Computed values

trigonal CsAsF6 (P3m1, no. 156)
functional: PBE0
calculated minimum direct band gap: 9.22 eV
density ρ: 3.07 g cm⁻³

monoclinic Ba3Cr2O8 (C2, no. 5)
functional: r2SCAN+U
calculated minimum direct band gap: 0.58 eV

tetragonal ZnB2Se4 (I-4, no. 82)
functional: r2SCANh
calculated minimum direct band gap: 3.30 eV
density ρ: 5.13 g cm⁻³
energy relative to competing phases: 56 meV per atom

orthorhombic Ag2TiSe3 (Fmm2, no. 42)
functional: HSE06+D3
calculated minimum direct band gap: 0.51 eV
density ρ: 5.26 g cm⁻³